Calculated properties

| Formula | Functional | Remark | ΔrE for separately adsorbed species [eV] |
|---|---|---|---|
| elementary step NH2* + O* → NH* + OH* on Ru(10-11) | rev-vdW-DF2 | not checked against measurements | -0.05 |
| elementary step MoF6* + H* → MoF5* + HF* on Mo(111) | rev-vdW-DF2 | this method puts whole depositions too far uphill | -0.85 |